Relaxed structures from a DFT study of a Ga vacancy near the interface of HfO2 on GaN(0001)

They can include metastable forms and reference structures, such as a clean host or a free molecule. Learned potentials proposed many of the starting structures, and made any amorphous part.

A periodic cell (Ga74H4Hf36N75O73, charge +2, net moment 1 μB), relaxed in r2SCAN:
262
Lattice="11.4785 0 0 -0.4415 11.47 0 0.3635 -0.1144 23.3649" pbc="T T T"
N 6.724 0.406 0.096
N 8.953 2.589 0.096
N 5.784 3.358 0.111
N 2.573 3.975 0.078
N 4.897 6.368 0.13
N 1.84 7.013 0.128
N 10.251 7.864 0.103
N 0.999 10.235 0.127
N 0.548 1.554 0.174
N 10.982 4.715 0.163
N 6.999 8.624 0.219
N 4.17 9.331 0.232
N 3.69 0.945 0.344
N 8.009 5.628 0.281
N 9.329 10.911 0.345
Ga 4.376 4.559 0.691
Ga 0.56 8.409 0.688
Ga 8.815 9.062 0.718
Ga 2.801 10.57 0.746
Ga 8.485 0.834 0.786
Ga 2.254 2.18 0.763
Ga 10.738 2.896 0.794
Ga 7.556 3.777 0.778
Ga 1.267 5.252 0.765
Ga 9.836 6.102 0.817
Ga 5.844 10.066 0.843
Ga 5.403 1.61 0.869
Ga 6.626 6.851 0.946
Ga 3.558 7.592 0.879
Ga -0.337 11.358 0.985
N 2.276 2.243 2.705
N 4.442 4.558 2.733
N 0.521 8.368 2.713
N 8.887 9.132 2.738
N 8.466 0.754 2.769
N 5.368 1.533 2.823
N 10.701 2.984 2.8
N 7.593 3.801 2.766
N 1.371 5.292 2.763
N 9.782 6.091 2.782
N 3.577 7.617 2.826
N 5.826 9.97 2.811
N 2.728 10.67 2.775
N 6.661 6.845 2.863
N -0.363 11.41 2.905
Ga 3.581 0.998 3.305
Ga 2.692 4.001 3.294
Ga 6.707 0.266 3.431
Ga 0.562 1.744 3.365
Ga 8.924 2.522 3.406
Ga 5.814 3.332 3.377
Ga 11.087 4.794 3.389
Ga 8.025 5.582 3.425
Ga 4.88 6.324 3.424
Ga 1.805 7.078 3.391
Ga 10.226 7.885 3.377
Ga 7.131 8.658 3.411
Ga 4.058 9.417 3.398
Ga 0.984 10.111 3.411
Ga 9.312 10.909 3.413
N 5.842 3.311 5.341
N 6.642 0.273 5.384
N 3.314 1.268 5.35
N 0.913 1.861 5.383
N 8.995 2.511 5.383
N 2.625 3.65 5.353
N 11.095 4.811 5.362
N 8.015 5.589 5.381
N 4.858 6.3 5.384
N 1.827 7.014 5.37
N 10.217 7.88 5.355
N 7.121 8.654 5.379
N 4.006 9.462 5.372
N 0.952 10.116 5.374
N 9.371 10.972 5.38
N 2.291 2.259 5.614
Ga 8.457 0.747 6.023
Ga 5.33 1.577 5.986
Ga 7.629 3.798 5.999
Ga 4.484 4.492 6.008
Ga 1.356 5.24 6.031
Ga 9.776 6.106 6.014
Ga 6.665 6.854 6.009
Ga 3.567 7.63 6.005
Ga 0.498 8.323 6.023
Ga 8.903 9.158 6.026
Ga 5.793 9.931 6.009
Ga 2.653 10.71 6.016
Ga -0.308 11.423 6.014
Ga 10.751 3.062 6.053
N 11.577 0.03 7.946
N 5.31 1.507 7.905
N 7.602 3.783 7.943
N 4.439 4.521 7.93
N 5.792 9.917 7.95
N 2.695 10.742 7.94
N 8.449 0.725 7.965
N 10.74 3.019 8.001
N 1.407 5.259 7.974
N 9.786 6.09 7.974
N 6.66 6.859 7.964
N 3.57 7.638 7.957
N 0.497 8.361 7.975
N 8.902 9.165 7.979
Ga 5.815 3.271 8.546
Ga 6.663 0.22 8.592
Ga 3.533 1.078 8.58
Ga 0.651 1.777 8.646
Ga 8.921 2.491 8.59
Ga 2.699 3.912 8.587
Ga 8.002 5.591 8.589
Ga 4.881 6.343 8.596
Ga 1.829 7.089 8.617
Ga 7.121 8.662 8.634
Ga 4.035 9.43 8.6
Ga 0.936 10.17 8.581
Ga 9.358 10.946 8.644
Ga 11.099 4.838 8.662
Ga 10.195 7.877 8.656
N 6.693 0.209 10.527
N 3.635 1.016 10.486
N 8.905 2.482 10.545
N 5.819 3.255 10.457
N 2.765 4.017 10.509
N 7.979 5.587 10.528
N 4.02 9.42 10.543
N 0.93 10.192 10.501
N 0.58 1.763 10.603
N 4.873 6.348 10.552
N 1.796 7.103 10.585
N 10.183 7.878 10.605
N 7.112 8.68 10.58
N 9.382 10.939 10.598
N 11.106 4.853 10.654
Ga 10.677 3.026 11.098
Ga 7.557 3.783 11.054
Ga 4.532 4.527 11.138
Ga 6.665 6.894 11.144
Ga 0.465 8.439 11.132
Ga 2.702 10.714 11.1
Ga 8.441 0.67 11.175
Ga 5.4 1.498 11.18
Ga 2.375 2.263 11.203
Ga 1.471 5.271 11.159
Ga 3.563 7.654 11.195
Ga 11.576 -0.028 11.28
Ga 9.697 6.12 11.309
Ga 8.874 9.159 11.347
Ga 5.766 9.942 11.271
O 10.596 2.805 12.938
O 7.514 3.67 12.912
H 8.855 9.258 12.894
O 2.488 11.045 12.868
O 5.367 1.28 12.975
O 4.814 4.218 12.951
O 2.073 5.266 12.955
O 6.407 6.898 12.977
O 0.627 8.629 12.995
O 0.322 0.09 13.14
O 8.303 0.616 13.087
O 2.513 2.401 13.068
O 9.239 6.235 13.074
O 3.388 7.871 13.069
O 5.628 9.928 13.12
Hf 8.807 2.473 13.917
Hf 1.537 7.048 13.899
Hf 0.686 1.939 14.024
Hf 6.464 5.105 14.091
Hf 3.915 0.832 14.184
Hf 5.139 8.041 14.182
Hf 1.226 10.202 14.35
Hf 3.367 4.349 14.36
O 4.714 6.036 14.611
Hf 6.874 11.094 14.63
O 11.441 5.986 14.68
Hf 9.434 6.2 15.017
O 6.812 9.018 14.968
O 8.928 4.118 15.058
O 1.878 0.807 15.168
O 1.485 3.418 15.223
O 3.084 10.449 15.163
O 10.454 1.857 15.38
O 2.424 5.925 15.433
O 7.74 1.706 15.513
O 3.983 2.541 15.469
O 1.451 8.288 15.482
O 5.561 0.393 15.554
O 7.433 6.344 15.569
O 6.032 4.103 15.776
O 11.323 10.173 15.808
O 8.541 10.737 15.867
O 4.297 8.385 16.109
O 9.696 7.953 16.231
Hf 0.7 4.965 16.336
Hf 7.829 8.85 16.65
Hf 10.697 0.181 16.686
Hf 6.005 2.23 16.707
Hf 9.367 3.156 16.912
O 9.983 5.272 16.853
Hf 4.191 10.392 16.857
Hf 2.984 7.149 17.004
Hf 2.52 2.221 17.053
O 6.237 10.175 17.133
Hf -0.005 8.603 17.184
O 4.666 5.879 17.303
O 2.431 4.363 17.375
Hf 6.695 5.473 17.409
O 0.832 1.221 17.548
O 0.723 6.613 17.522
O 7.538 3.454 17.586
O 11.383 3.638 17.642
O 3.55 0.521 17.706
O 6.906 7.512 17.908
O 2.07 8.928 17.856
O 9.794 1.448 18.05
O 4.428 2.838 18.111
O 10.645 10.215 18.208
O 6.117 0.931 18.362
O 8.21 9.584 18.664
Hf 3.847 4.754 18.778
O 8.429 5.799 18.815
Hf 10.407 5.617 18.863
O 4.433 9.853 18.854
O 3.082 6.749 19.073
O 10.412 7.653 19.134
Hf 11.512 2.26 19.192
O 5.887 4.853 19.238
Hf 6.389 10.577 19.157
O 2.136 2.703 19.317
Hf 4.32 1.144 19.621
O 10.046 3.715 19.642
Hf 7.936 7.594 19.702
Hf 2.857 8.955 19.711
Hf 9.642 10.485 19.961
O 11.394 0.578 20.33
O 2.345 10.753 20.343
O 8.361 0.177 20.436
O 6.452 8.929 20.436
O 5.535 2.512 20.706
O 1.344 5.148 20.684
O 5.707 0.06 20.752
O 1.347 7.923 20.837
O 3.902 4.728 20.933
O 9.037 8.756 21.017
Hf 6.158 4.416 21.133
O 10.063 5.897 21.084
O 4 7.947 21.136
O 6.898 6.466 21.176
O 11.683 2.878 21.291
O 7.926 3.416 21.286
Hf 10.837 7.839 21.293
O 11.164 9.874 21.26
O 2.946 1.5 21.36
Hf 2.149 3.37 21.363
Hf 2.629 6.457 21.386
Hf 7.085 1.335 21.495
Hf 1.432 -0.039 21.609
Hf 9.978 3.929 21.66
Hf 5.793 8.023 22.039
H 4.049 0.902 22.687
H 8.265 5.75 22.654
H 9.803 10.801 22.698

A periodic cell (Ga74H4Hf36N75O73, charge +3), relaxed in r2SCAN:
262
Lattice="11.4785 0 0 -0.4415 11.47 0 0.3635 -0.1144 23.3649" pbc="T T T"
N 6.747 0.403 0.069
N 8.98 2.601 0.123
N 5.787 3.381 0.128
N 2.582 3.968 0.12
N 4.905 6.355 0.141
N 1.843 7.005 0.131
N 10.257 7.863 0.1
N 0.996 10.241 0.128
N 0.555 1.574 0.222
N 11.003 4.711 0.191
N 7.01 8.62 0.207
N 4.184 9.322 0.227
N 8.022 5.63 0.28
N 9.357 10.913 0.347
N 3.687 0.959 0.45
Ga 4.37 4.559 0.726
Ga 0.561 8.403 0.681
Ga 8.827 9.065 0.706
Ga 2.805 10.534 0.689
Ga 8.513 0.838 0.766
Ga 5.455 1.626 0.822
Ga 2.222 2.219 0.842
Ga 7.571 3.785 0.777
Ga 1.281 5.251 0.804
Ga 9.848 6.101 0.816
Ga 5.863 10.059 0.819
Ga 10.751 2.908 0.854
Ga 6.634 6.849 0.938
Ga 3.564 7.574 0.866
Ga -0.319 11.382 1.017
N 0.525 8.368 2.71
N 8.896 9.139 2.73
N 8.496 0.755 2.754
N 5.426 1.52 2.813
N 2.3 2.224 2.833
N 7.596 3.803 2.769
N 4.418 4.534 2.779
N 1.383 5.274 2.809
N 9.783 6.096 2.782
N 3.582 7.593 2.815
N 5.843 9.959 2.793
N 2.742 10.613 2.773
N 10.727 2.98 2.858
N 6.661 6.841 2.857
N -0.336 11.434 2.943
Ga 3.646 0.938 2.969
Ga 6.757 0.239 3.4
Ga 8.93 2.526 3.409
Ga 5.817 3.335 3.365
Ga 11.083 4.807 3.419
Ga 8.027 5.587 3.417
Ga 4.886 6.306 3.421
Ga 1.806 7.076 3.394
Ga 10.226 7.887 3.368
Ga 7.149 8.647 3.401
Ga 4.092 9.372 3.365
Ga 0.982 10.108 3.404
Ga 9.335 10.91 3.409
Ga 0.581 1.759 3.524
Ga 2.682 3.988 3.454
N 5.807 3.306 5.332
N 10.2 7.9 5.348
N 4.076 9.366 5.343
N 6.74 0.207 5.355
N 8.94 2.527 5.386
N 11.044 4.859 5.383
N 7.995 5.606 5.374
N 4.865 6.267 5.379
N 1.808 7.066 5.373
N 7.137 8.64 5.369
N 0.955 10.147 5.367
N 9.403 10.967 5.376
N 2.524 3.796 5.53
N 0.759 1.946 5.558
Ga 0.141 0.009 6.034
Ga 8.538 0.74 6.033
Ga 7.623 3.84 6.003
Ga 4.422 4.48 6.022
Ga 9.743 6.138 6.028
Ga 6.652 6.855 6.014
Ga 3.576 7.545 6.014
Ga 0.456 8.326 6.031
Ga 8.902 9.171 6.033
Ga 5.83 9.893 6.019
Ga 5.712 1.591 6.053
N 2.151 2.373 6.057
Ga 10.675 3.115 6.077
Ga 1.299 5.309 6.056
Ga 2.658 10.321 6.089
N 2.188 2.352 7.614
N 5.357 1.508 7.879
N 7.554 3.812 7.938
N 4.45 4.58 7.932
N 5.785 9.919 7.948
N 2.693 10.688 7.917
N 11.52 0.012 7.952
N 8.441 0.74 7.968
N 10.62 3.091 8.021
N 1.326 5.374 7.994
N 9.739 6.131 7.984
N 6.644 6.886 7.967
N 3.552 7.646 7.96
N 0.461 8.404 7.973
N 8.873 9.181 7.983
Ga 3.551 1.05 8.407
Ga 2.675 4.097 8.505
Ga 6.683 0.201 8.612
Ga 0.472 1.794 8.555
Ga 8.853 2.523 8.611
Ga 5.782 3.317 8.551
Ga 7.971 5.614 8.606
Ga 4.881 6.373 8.612
Ga 1.791 7.15 8.637
Ga 4.051 9.41 8.629
Ga 0.888 10.195 8.594
Ga 11.046 4.886 8.684
Ga 10.164 7.902 8.673
Ga 7.114 8.667 8.653
Ga 9.327 10.944 8.664
N 3.578 1.048 10.332
N 5.786 3.277 10.445
N 2.725 4.041 10.43
N 6.666 0.218 10.527
N 0.545 1.789 10.509
N 7.947 5.598 10.542
N 0.905 10.211 10.498
N 8.86 2.496 10.559
N 4.846 6.374 10.56
N 1.772 7.136 10.596
N 10.157 7.898 10.619
N 7.089 8.697 10.595
N 4.002 9.441 10.552
N 9.349 10.957 10.613
N 11.072 4.876 10.669
Ga 5.341 1.513 11.102
Ga 2.333 2.286 11.118
Ga 10.646 3.042 11.078
Ga 7.518 3.795 11.079
Ga 4.489 4.545 11.119
Ga 1.443 5.292 11.142
Ga 0.439 8.462 11.147
Ga 2.678 10.756 11.055
Ga 8.407 0.687 11.198
Ga 6.64 6.91 11.158
Ga 3.537 7.675 11.213
Ga 11.554 0.006 11.258
Ga 9.667 6.136 11.323
Ga 5.745 9.96 11.299
Ga 8.851 9.178 11.37
O 2.486 11.067 12.827
O 5.295 1.319 12.887
O 10.584 2.784 12.914
O 7.495 3.668 12.931
O 4.801 4.247 12.925
O 2.069 5.283 12.929
H 8.833 9.27 12.916
O 2.467 2.418 12.988
O 6.392 6.915 12.987
O 0.613 8.637 13.003
O 0.323 0.106 13.113
O 8.27 0.618 13.103
O 9.21 6.237 13.085
O 3.374 7.883 13.081
O 5.61 9.946 13.142
Hf 8.807 2.471 13.922
Hf 1.524 7.051 13.904
Hf 0.686 1.95 14.001
Hf 6.455 5.12 14.092
Hf 3.92 0.84 14.151
Hf 5.127 8.054 14.189
Hf 3.356 4.362 14.332
Hf 1.235 10.213 14.326
O 4.705 6.037 14.617
O 11.438 5.98 14.679
Hf 6.894 11.078 14.669
Hf 9.433 6.189 15.023
O 6.827 9 14.958
O 1.899 0.818 15.135
O 8.945 4.109 15.061
O 3.101 10.442 15.126
O 1.486 3.423 15.209
O 10.465 1.852 15.374
O 3.981 2.558 15.423
O 2.418 5.917 15.436
O 5.565 0.415 15.52
O 7.771 1.698 15.541
O 1.457 8.291 15.48
O 7.436 6.342 15.578
O 6.05 4.102 15.774
O -0.131 10.184 15.797
O 8.568 10.715 15.872
O 4.299 8.384 16.114
O 9.707 7.947 16.224
Hf 0.698 4.96 16.343
Hf 7.843 8.823 16.639
Hf 10.713 0.181 16.681
Hf 6.018 2.232 16.7
Hf 4.195 10.4 16.831
Hf 9.369 3.142 16.916
O 9.982 5.265 16.862
Hf 2.543 2.218 17.015
Hf 2.99 7.141 17.006
O 6.25 10.194 17.089
Hf 0.01 8.601 17.165
O 4.658 5.859 17.307
O 2.413 4.334 17.398
Hf 6.691 5.459 17.415
O 0.853 1.236 17.536
O 0.729 6.611 17.519
O 7.543 3.444 17.595
O 3.559 0.517 17.679
O 11.381 3.646 17.669
O 6.909 7.5 17.906
O 2.067 8.916 17.859
O 9.822 1.44 18.056
O 4.444 2.842 18.077
O 10.659 10.205 18.2
O 6.106 0.922 18.355
O 8.212 9.57 18.647
Hf 3.841 4.741 18.79
O 8.425 5.773 18.833
O 4.44 9.822 18.82
Hf 10.402 5.588 18.876
O 3.091 6.741 19.08
O 10.383 7.627 19.143
Hf 6.383 10.562 19.129
Hf 11.542 2.252 19.194
O 5.884 4.847 19.243
O 2.223 2.625 19.358
Hf 4.303 1.161 19.603
O 10.061 3.684 19.669
Hf 7.951 7.587 19.688
Hf 2.861 8.957 19.704
Hf 9.647 10.472 19.945
O 11.386 0.574 20.333
O 2.33 10.763 20.316
O 8.359 0.16 20.4
O 6.456 8.921 20.423
O 5.698 0.047 20.726
O 5.534 2.507 20.695
O 1.387 5.103 20.656
O 1.343 7.907 20.827
O 3.923 4.719 20.961
O 9.036 8.756 21.016
Hf 6.171 4.407 21.136
O 10.097 5.868 21.104
O 3.999 7.946 21.142
O 6.909 6.457 21.175
O 0.247 2.86 21.304
O 7.935 3.387 21.301
Hf 10.833 7.83 21.284
O 11.173 9.865 21.25
Hf 7.088 1.311 21.445
O 2.98 1.463 21.447
Hf 2.191 3.344 21.389
Hf 2.627 6.449 21.371
Hf 1.429 -0.042 21.602
Hf 10.007 3.9 21.679
Hf 5.805 8.007 22.016
H 8.284 5.744 22.651
H 9.856 10.796 22.702
H 3.963 0.971 22.787

A periodic cell (Ga74H4Hf36N75O73, charge +3), relaxed in r2SCAN:
262
Lattice="11.4785 0 0 -0.4415 11.47 0 0.3635 -0.1144 23.3649" pbc="T T T"
N 6.716 0.448 0.109
N 8.974 2.627 0.141
N 5.78 3.392 0.14
N 2.584 4.008 0.117
N 4.901 6.411 0.131
N 1.841 7.05 0.122
N 10.253 7.887 0.095
N 0.998 10.281 0.137
N 10.994 4.736 0.195
N 7.003 8.663 0.206
N 4.162 9.383 0.232
N 0.576 1.621 0.264
N 8.017 5.652 0.284
N 3.667 1.011 0.419
N 9.342 10.953 0.351
Ga 4.381 4.606 0.702
Ga 0.557 8.445 0.673
Ga 8.823 9.096 0.698
Ga 8.486 0.869 0.79
Ga 7.556 3.805 0.79
Ga 1.277 5.294 0.776
Ga 9.843 6.127 0.819
Ga 5.845 10.099 0.834
Ga 2.799 10.623 0.763
Ga 5.394 1.648 0.896
Ga 2.256 2.261 0.888
Ga 10.75 2.933 0.856
Ga 6.64 6.886 0.931
Ga 3.557 7.636 0.862
Ga -0.327 11.411 1.01
N 4.461 4.621 2.737
N 0.509 8.409 2.696
N 8.893 9.158 2.722
N 8.458 0.782 2.775
N 7.586 3.821 2.784
N 1.373 5.357 2.772
N 9.789 6.106 2.789
N 6.687 6.881 2.845
N 3.582 7.662 2.807
N 5.831 10.001 2.804
N 2.715 10.715 2.811
N 5.339 1.556 2.877
N 2.295 2.361 2.874
N 10.72 2.995 2.883
N -0.361 11.45 2.941
Ga 6.7 0.291 3.433
Ga 3.548 1.032 3.375
Ga 8.916 2.544 3.42
Ga 5.797 3.365 3.385
Ga 2.727 4.158 3.416
Ga 11.104 4.823 3.402
Ga 8.029 5.604 3.42
Ga 4.908 6.392 3.404
Ga 1.808 7.149 3.376
Ga 10.223 7.905 3.364
Ga 7.14 8.689 3.396
Ga 4.066 9.451 3.377
Ga 0.97 10.132 3.415
Ga 9.3 10.93 3.397
Ga 0.589 1.761 3.457
N 1.832 7.125 5.348
N 10.204 7.872 5.348
N 6.635 0.283 5.387
N 8.95 2.525 5.397
N 5.736 3.344 5.351
N 11.181 4.802 5.377
N 8.029 5.589 5.379
N 4.919 6.392 5.358
N 7.121 8.668 5.364
N 4.042 9.452 5.351
N 0.924 10.105 5.381
N 9.304 10.943 5.366
N 3.21 1.13 5.536
N 0.881 1.702 5.557
Ga 4.348 4.623 5.903
Ga 1.517 5.297 5.925
Ga 8.439 0.75 6.029
Ga 5.363 1.587 6.016
Ga 7.566 3.821 5.993
Ga 9.802 6.093 6.01
Ga 6.69 6.875 6.001
Ga 3.592 7.647 5.984
Ga 0.472 8.314 6.024
Ga 8.876 9.131 6.026
Ga 5.806 9.935 6.01
Ga 2.653 10.547 6.035
Ga 11.055 11.289 6.033
Ga 10.679 3.101 6.083
N 2.115 1.675 6.177
N 2.195 1.975 7.479
N 5.37 1.488 7.912
N 7.569 3.786 7.933
N 4.468 4.554 7.864
N 1.379 5.304 7.915
N 3.572 7.613 7.944
N 2.693 10.619 7.942
N 11.063 11.396 7.945
N 8.452 0.71 7.969
N 10.659 3.035 8.005
N 9.777 6.078 7.968
N 6.675 6.861 7.959
N 0.468 8.351 7.973
N 8.88 9.134 7.98
N 5.792 9.901 7.951
Ga 3.648 0.917 8.493
Ga 5.796 3.28 8.528
Ga 6.689 0.192 8.604
Ga 0.435 1.692 8.563
Ga 8.857 2.49 8.596
Ga 2.766 4.218 8.572
Ga 11.092 4.842 8.65
Ga 7.997 5.582 8.589
Ga 4.914 6.363 8.585
Ga 1.815 7.122 8.607
Ga 7.115 8.647 8.65
Ga 4.055 9.373 8.618
Ga 0.914 10.135 8.597
Ga 10.175 7.858 8.663
Ga 9.306 10.895 8.67
N 3.597 1.004 10.385
N 5.796 3.254 10.434
N 2.744 4.006 10.442
N 6.677 0.193 10.531
N 0.558 1.747 10.493
N 8.876 2.468 10.544
N 7.966 5.57 10.527
N 4.862 6.338 10.54
N 0.914 10.175 10.504
N 11.098 4.839 10.639
N 1.788 7.095 10.572
N 10.168 7.862 10.61
N 7.1 8.67 10.593
N 4.016 9.404 10.552
N 9.355 10.923 10.615
Ga 5.368 1.491 11.127
Ga 2.341 2.24 11.125
Ga 10.657 3.01 11.066
Ga 7.534 3.77 11.063
Ga 4.524 4.519 11.135
Ga 6.658 6.881 11.149
Ga 0.45 8.423 11.137
Ga 2.688 10.702 11.081
Ga 8.417 0.659 11.2
Ga 1.449 5.265 11.158
Ga 3.554 7.639 11.205
Ga 11.56 -0.039 11.267
Ga 9.682 6.102 11.311
Ga 5.756 9.933 11.296
Ga 8.861 9.14 11.37
O 2.487 11.043 12.843
O 5.309 1.299 12.912
O 10.591 2.767 12.9
O 7.505 3.648 12.916
O 4.807 4.221 12.935
O 2.081 5.265 12.928
H 8.853 9.231 12.915
O 2.462 2.394 12.983
O 6.4 6.887 12.976
O 0.622 8.62 12.991
O 0.322 0.094 13.113
O 8.28 0.604 13.104
O 9.226 6.211 13.073
O 3.388 7.855 13.071
O 5.616 9.925 13.141
Hf 8.813 2.458 13.922
Hf 1.533 7.042 13.901
Hf 0.687 1.941 14.009
Hf 6.475 5.097 14.095
Hf 3.915 0.826 14.164
Hf 5.142 8.036 14.189
Hf 1.228 10.198 14.337
Hf 3.374 4.356 14.355
O 4.72 6.021 14.615
O 11.443 5.972 14.671
Hf 6.887 11.075 14.672
Hf 9.438 6.189 15.018
O 6.834 8.994 14.965
O 1.89 0.808 15.14
O 8.935 4.106 15.052
O 3.089 10.438 15.141
O 1.489 3.422 15.202
O 10.462 1.854 15.373
O 3.975 2.547 15.432
O 2.426 5.92 15.428
O 5.558 0.405 15.53
O 7.76 1.694 15.533
O 1.45 8.287 15.471
O 7.438 6.328 15.569
O 6.038 4.092 15.773
O -0.137 10.179 15.806
O 8.567 10.724 15.873
O 4.301 8.376 16.106
O 9.709 7.946 16.223
Hf 0.701 4.958 16.337
Hf 7.85 8.838 16.649
Hf 10.716 0.182 16.694
Hf 6.016 2.226 16.706
Hf 4.19 10.388 16.84
Hf 9.37 3.145 16.913
O 9.982 5.268 16.852
Hf 2.539 2.219 17.032
Hf 2.99 7.134 17.009
O 6.248 10.197 17.094
Hf 0.008 8.599 17.178
O 4.661 5.862 17.309
O 2.428 4.348 17.375
Hf 6.69 5.465 17.413
O 0.85 1.236 17.545
O 0.74 6.612 17.507
O 7.543 3.451 17.588
O 3.561 0.52 17.691
O 11.379 3.647 17.66
O 2.081 8.921 17.847
O 6.912 7.507 17.901
O 9.814 1.446 18.055
O 4.438 2.838 18.089
O 10.657 10.211 18.208
O 6.121 0.936 18.363
O 8.213 9.588 18.653
Hf 3.84 4.737 18.794
O 8.422 5.786 18.828
O 4.445 9.838 18.83
Hf 10.394 5.599 18.87
O 3.087 6.737 19.081
O 10.415 7.637 19.127
Hf 6.39 10.581 19.138
Hf 11.538 2.266 19.205
O 5.884 4.847 19.242
O 2.182 2.694 19.345
Hf 4.312 1.156 19.618
O 10.06 3.7 19.669
Hf 7.935 7.596 19.7
Hf 2.864 8.958 19.703
Hf 9.646 10.49 19.959
O 11.399 0.582 20.335
O 2.339 10.759 20.32
O 8.357 0.172 20.434
O 6.456 8.934 20.422
O 5.699 0.055 20.738
O 5.531 2.515 20.709
O 1.364 5.13 20.707
O 1.351 7.923 20.823
O 3.916 4.728 20.955
O 9.043 8.758 21.004
Hf 6.168 4.419 21.136
O 10.078 5.888 21.095
O 4.003 7.964 21.136
O 6.895 6.476 21.177
O 0.226 2.866 21.317
O 7.931 3.403 21.308
Hf 10.843 7.838 21.279
O 11.172 9.875 21.258
O 2.959 1.485 21.394
Hf 2.169 3.362 21.408
Hf 2.637 6.463 21.381
Hf 7.073 1.326 21.485
Hf 1.447 -0.043 21.606
Hf 9.996 3.921 21.683
Hf 5.796 8.044 22.032
H 8.282 5.759 22.653
H 9.827 10.856 22.705
H 3.972 1.004 22.762
